Simulation summary

DFT (r2SCAN) run on interstitial H in a non-crystalline In-Ga-Zn mixed oxide (In:Ga:Zn = 10:1:1 by moles of metal), +1 charge state, OH with O bonded to In×3 (2.16/2.29/2.46 Å), d(H···O) = 2.58 Å to the next O (remark: a learned potential made the glass; this method's wavenumbers just missed their lab check) finished: O-H stretching frequency in the harmonic approximation = 3663 1/cm, O–H bond distance = 0.972 Å, Bader charge of H = 0.60 e
DFT (r2SCAN) run on interstitial H in amorphous In-Ga oxide (In:Ga = 3:1), charge -1, as a hydroxyl whose O is bonded to In at 2.16 Å, In at 2.24 Å, with the next O 2.4 Å from H (remark: a learned potential made the glass; this method's wavenumbers just missed their lab check) finished: O-H stretching frequency in the harmonic approximation = 3618 1/cm, O–H bond distance = 0.973 Å, Bader charge of H = 0.57 e
DFT (r2SCAN) run on hydrogen interstitial (H_i) in amorphous Ga-Zn oxide with Ga:Zn = 1:1, +1 charge state, OH with O bonded to Zn×3 (2.02/2.07/2.24 Å), d(H···O) = 2.66 Å to the next O (remark: a learned potential made the glass; this method's wavenumbers just missed their lab check) finished: O-H stretching frequency in the harmonic approximation = 3748 1/cm, O–H bond distance = 0.966 Å, Bader charge of H = 0.56 e
DFT (r2SCAN) run on hydrogen interstitial (H_i) in amorphous In-Zn oxide with In:Zn = 1:1, +1 charge state, OH with O bonded to Zn×3 (1.97/2.06/2.46 Å), d(H···O) = 1.47 Å to the next O (remark: a learned potential made the glass; this method's wavenumbers just missed their lab check) finished: O-H stretching frequency in the harmonic approximation = 2534 1/cm, O–H bond distance = 1.024 Å, Bader charge of H = 0.61 e
DFT (r2SCAN) run on hydrogen interstitial (H_i) in amorphous In-Ga oxide with In:Ga = 1:1, +1 charge state, Ga–OH–In hydroxyl, d(Ga–O) = 1.96 Å, d(In–O) = 2.09 Å, d(H···O) = 1.6 Å to the next O (remark: a learned potential made the glass; this method's wavenumbers just missed their lab check) finished: O-H stretching frequency in the harmonic approximation = 2847 1/cm, O–H bond distance = 1.008 Å, Bader charge of H = 0.64 e
DFT (r2SCAN) run on interstitial H in amorphous InGaZnO4, charge +1, as a hydroxyl whose O is bonded to Zn at 2.08 Å, Ga at 2.13 Å, In at 2.18 Å, with the next O 2.32 Å from H (remark: a learned potential made the glass; this method's wavenumbers just missed their lab check) finished: O-H stretching frequency in the harmonic approximation = 3626 1/cm, O–H bond distance = 0.974 Å, Bader charge of H = 0.61 e
DFT (r2SCAN) run on interstitial H in amorphous In-W oxide (In:W = 14:1), charge +1, as a hydroxyl whose O is bonded to In at 2.24 Å, In at 2.27 Å, In at 2.28 Å, with the next O 1.76 Å from H (remark: a learned potential made the glass; this method's wavenumbers just missed their lab check) finished: O-H stretching frequency in the harmonic approximation = 3177 1/cm, O–H bond distance = 0.994 Å, Bader charge of H = 0.63 e
DFT (r2SCAN) run on interstitial H in a non-crystalline In-Ga-Zn mixed oxide (In:Ga:Zn = 2:1:2 by moles of metal), q = -1, O–H group with O–Zn = 2.02 Å, O–In = 2.33, 2.33 Å, H···O = 1.71 Å to the next O (remark: a learned potential made the glass; this method's wavenumbers just missed their lab check) finished: O-H stretching frequency in the harmonic approximation = 3200 1/cm, O–H bond distance = 0.991 Å, Bader charge of H = 0.61 e
DFT (r2SCAN) run on interstitial H in a non-crystalline In-Ga-Zn mixed oxide (In:Ga:Zn = 2:2:1 by moles of metal), +1 charge state, Ga–OH–In hydroxyl, d(Ga–O) = 1.83 Å, d(In–O) = 2.16 Å, d(H···O) = 1.61 Å to the next O (remark: a learned potential made the glass; this method's wavenumbers just missed their lab check) finished: O-H stretching frequency in the harmonic approximation = 2922 1/cm, O–H bond distance = 1.004 Å, Bader charge of H = 0.63 e
DFT (r2SCAN) run on interstitial H in a non-crystalline In-Ga-Zn mixed oxide (In:Ga:Zn = 2:1:1 by moles of metal), -1 charge state, OH with O bonded to In×3 (2.13/2.18/2.51 Å), d(H···O) = 1.61 Å to the next O (remark: a learned potential made the glass; this method's wavenumbers just missed their lab check) finished: O-H stretching frequency in the harmonic approximation = 2937 1/cm, O–H bond distance = 1.004 Å, Bader charge of H = 0.63 e
DFT (r2SCAN) run on interstitial H in a non-crystalline In-Ga-Zn mixed oxide (In:Ga:Zn = 4:1:1 by moles of metal), q = -1, O–H group with O–Zn = 2.17 Å, O–In = 2.21, 2.40 Å, H···O = 1.87 Å to the next O (remark: a learned potential made the glass; this method's wavenumbers just missed their lab check) finished: O-H stretching frequency in the harmonic approximation = 3362 1/cm, O–H bond distance = 0.983 Å, Bader charge of H = 0.60 e
DFT (r2SCAN) run on hydrogen interstitial (H_i) in amorphous Ga-Zn oxide with Ga:Zn = 1:5, +1 charge state, OH with O bonded to Zn×3 (1.92/2.07/2.09 Å), d(H···O) = 1.76 Å to the next O (remark: a learned potential made the glass; this method's wavenumbers just missed their lab check) finished: O-H stretching frequency in the harmonic approximation = 3135 1/cm, O–H bond distance = 0.997 Å, Bader charge of H = 0.62 e
DFT (r2SCAN) run on interstitial H in a non-crystalline In-Ga-Zn mixed oxide (In:Ga:Zn = 1:3:2 by moles of metal), +1 charge state, OH with O bonded to Ga×2 (1.91/1.95 Å), d(H···O) = 1.66 Å to the next O (remark: a learned potential made the glass; this method's wavenumbers just missed their lab check) finished: O-H stretching frequency in the harmonic approximation = 3139 1/cm, O–H bond distance = 0.993 Å, Bader charge of H = 0.63 e
DFT (r2SCAN) run on interstitial H in amorphous In-Ga-Zn oxide (In:Ga:Zn = 1:1:4), charge -1, as a hydroxyl whose O is bonded to Zn at 2.00 Å, In at 2.28 Å, In at 2.42 Å, with the next O 2.3 Å from H (remark: a learned potential made the glass; this method's wavenumbers just missed their lab check) finished: O-H stretching frequency in the harmonic approximation = 3517 1/cm, O–H bond distance = 0.979 Å, Bader charge of H = 0.59 e
DFT (r2SCAN) run on hydrogen interstitial (H_i) in amorphous In-Ga oxide with In:Ga = 2:1, +1 charge state, OH with O bonded to In×2 (2.26/2.32 Å), d(H···O) = 2.0 Å to the next O (remark: a learned potential made the glass; this method's wavenumbers just missed their lab check) finished: O-H stretching frequency in the harmonic approximation = 3559 1/cm, O–H bond distance = 0.973 Å, Bader charge of H = 0.57 e
DFT (r2SCAN) run on interstitial H in amorphous In-Ga-Zn oxide (In:Ga:Zn = 2:1:3), charge -1, as a hydroxyl whose O is bonded to Zn at 2.16 Å, In at 2.19 Å, Zn at 2.28 Å, with the next O 2.09 Å from H (remark: a learned potential made the glass; this method's wavenumbers just missed their lab check) finished: O-H stretching frequency in the harmonic approximation = 3562 1/cm, O–H bond distance = 0.974 Å, Bader charge of H = 0.57 e
DFT (r2SCAN) run on interstitial H in amorphous In-Ga oxide (In:Ga = 1:5), charge -1, as a hydroxyl whose O is bonded to Ga at 1.84 Å, In at 2.10 Å, with the next O 1.68 Å from H (remark: a learned potential made the glass; this method's wavenumbers just missed their lab check) finished: O-H stretching frequency in the harmonic approximation = 3277 1/cm, O–H bond distance = 0.987 Å, Bader charge of H = 0.62 e
DFT (r2SCAN) run on hydrogen interstitial (H_i) in amorphous Ga-Zn oxide with Ga:Zn = 2:1, charge -1, as a hydroxyl whose O is bonded to Ga at 1.89 Å, with the next O 2.61 Å from H (remark: a learned potential made the glass; this method's wavenumbers just missed their lab check) finished: O-H stretching frequency in the harmonic approximation = 3780 1/cm, O–H bond distance = 0.963 Å, Bader charge of H = 0.55 e
DFT (r2SCAN) run on interstitial H in a non-crystalline In-Ga-Zn mixed oxide (In:Ga:Zn = 1:3:6 by moles of metal), q = -1, O–H group with O–Ga = 1.90 Å, O–Zn = 2.08, 2.18 Å, H···O = 1.69 Å to the next O (remark: a learned potential made the glass; this method's wavenumbers just missed their lab check) finished: O-H stretching frequency in the harmonic approximation = 2959 1/cm, O–H bond distance = 1.006 Å, Bader charge of H = 0.63 e
DFT (r2SCAN) run on interstitial H in a non-crystalline In-Ga-Zn mixed oxide (In:Ga:Zn = 4:2:3 by moles of metal), -1 charge state, OH with O bonded to In×2 (2.20/2.23 Å) and Zn (2.31 Å), d(H···O) = 2.03 Å to the next O (remark: a learned potential made the glass; this method's wavenumbers just missed their lab check) finished: O-H stretching frequency in the harmonic approximation = 3463 1/cm, O–H bond distance = 0.981 Å, Bader charge of H = 0.60 e
DFT (r2SCAN) run on interstitial H in a non-crystalline In-Ga-Zn mixed oxide (In:Ga:Zn = 5:1:3 by moles of metal), +1 charge state, OH with O bonded to In×3 (2.16/2.17/2.38 Å), d(H···O) = 1.64 Å to the next O (remark: a learned potential made the glass; this method's wavenumbers just missed their lab check) finished: O-H stretching frequency in the harmonic approximation = 2953 1/cm, O–H bond distance = 1.003 Å, Bader charge of H = 0.63 e
DFT (r2SCAN) run on hydrogen interstitial (H_i) in amorphous In-Ga oxide with In:Ga = 1:2, -1 charge state, OH with O bonded to Ga×2 (2.06/2.08 Å) and In (2.23 Å), d(H···O) = 1.45 Å to the next O (remark: a learned potential made the glass; this method's wavenumbers just missed their lab check) finished: O-H stretching frequency in the harmonic approximation = 2378 1/cm, O–H bond distance = 1.033 Å, Bader charge of H = 0.62 e
DFT (r2SCAN) run on hydrogen interstitial (H_i) in amorphous Ga-Zn oxide with Ga:Zn = 1:2, -1 charge state, OH with O bonded to Zn×2 (1.88/1.90 Å), d(H···O) = 1.97 Å to the next O (remark: a learned potential made the glass; this method's wavenumbers just missed their lab check) finished: O-H stretching frequency in the harmonic approximation = 3542 1/cm, O–H bond distance = 0.973 Å, Bader charge of H = 0.59 e
DFT (r2SCAN) run on hydrogen interstitial (H_i) in amorphous In-Zn oxide with In:Zn = 1:2, -1 charge state, OH with O bonded to Zn×2 (1.92/2.04 Å) and In (2.35 Å), d(H···O) = 1.74 Å to the next O (remark: a learned potential made the glass; this method's wavenumbers just missed their lab check) finished: O-H stretching frequency in the harmonic approximation = 3062 1/cm, O–H bond distance = 1.000 Å, Bader charge of H = 0.62 e
DFT (r2SCAN) run on hydrogen interstitial (H_i) in amorphous In-Zn oxide with In:Zn = 1:5, -1 charge state, OH with O bonded to Zn×2 (1.99/2.02 Å) and In (2.58 Å), d(H···O) = 1.65 Å to the next O (remark: a learned potential made the glass; this method's wavenumbers just missed their lab check) finished: O-H stretching frequency in the harmonic approximation = 3113 1/cm, O–H bond distance = 0.995 Å, Bader charge of H = 0.60 e
DFT (r2SCAN) run on interstitial H in amorphous In-Zn oxide (In:Zn = 1:3), charge -1, as a hydroxyl whose O is bonded to Zn at 1.96 Å, In at 2.08 Å, with the next O 2.73 Å from H (remark: a learned potential made the glass; this method's wavenumbers just missed their lab check) finished: O-H stretching frequency in the harmonic approximation = 3416 1/cm, O–H bond distance = 0.976 Å, Bader charge of H = 0.50 e
DFT (r2SCAN) run on interstitial H in a non-crystalline In-Ga-Zn mixed oxide (In:Ga:Zn = 1:1:2 by moles of metal), q = +1, O–H group with O–Zn = 2.13 Å, O–In = 2.17, 2.39 Å, H···O = 1.58 Å to the next O (remark: a learned potential made the glass; this method's wavenumbers just missed their lab check) finished: O-H stretching frequency in the harmonic approximation = 2712 1/cm, O–H bond distance = 1.018 Å, Bader charge of H = 0.62 e
DFT (r2SCAN) run on interstitial H in a non-crystalline In-Ga-Zn mixed oxide (In:Ga:Zn = 3:1:2 by moles of metal), -1 charge state, Ga–OH–In hydroxyl, d(Ga–O) = 1.83 Å, d(In–O) = 2.19 Å, d(H···O) = 2.02 Å to the next O (remark: a learned potential made the glass; this method's wavenumbers just missed their lab check) finished: O-H stretching frequency in the harmonic approximation = 3562 1/cm, O–H bond distance = 0.973 Å, Bader charge of H = 0.59 e
DFT (r2SCAN) run on interstitial H in a non-crystalline In-Ga-Zn mixed oxide (In:Ga:Zn = 2:3:1 by moles of metal), q = -1, O–H group with O–Ga = 2.18 Å, O–In = 2.21, 2.45 Å, H···O = 2.47 Å to the next O (remark: a learned potential made the glass; this method's wavenumbers just missed their lab check) finished: O-H stretching frequency in the harmonic approximation = 3670 1/cm, O–H bond distance = 0.971 Å, Bader charge of H = 0.57 e
DFT (r2SCAN) run on interstitial H in a non-crystalline In-Ga-Zn mixed oxide (In:Ga:Zn = 5:1:6 by moles of metal), -1 charge state, OH with O bonded to Zn×2 (1.94/1.95 Å), d(H···O) = 1.74 Å to the next O (remark: a learned potential made the glass; this method's wavenumbers just missed their lab check) finished: O-H stretching frequency in the harmonic approximation = 3449 1/cm, O–H bond distance = 0.976 Å, Bader charge of H = 0.61 e
DFT (r2SCAN) run on interstitial H in a non-crystalline In-Sn-Zn mixed oxide (In:Sn:Zn = 3:1:2 by moles of metal), charge state +1, hydroxyl group, O–In bonds 2.16 and 2.41 Å, O–Zn bond 2.17 Å, nearest H···O contact 1.73 Å (remark: a learned potential made the glass; this method's wavenumbers just missed their lab check) finished: O-H stretching frequency in the harmonic approximation = 3312 1/cm, O–H bond distance = 0.983 Å, Bader charge of H = 0.60 e